Simulation summary

LiAgB2C2 [P-3m1] by optB88-vdW => calculated energy band gap 0.00 eV
lutetium orthotantalate [P4̄m2], at 5 GPa by HSE06@PBE => calculated energy band gap 4.51 eV
O₂SnZn [Pm], at 6 GPa by HSE (remark: doubtful: so small a gap may close between the k-points) => calculated energy band gap 0.09 eV
Bi₂GeTe₄, 2D slab by WC => calculated energy band gap 0.43 eV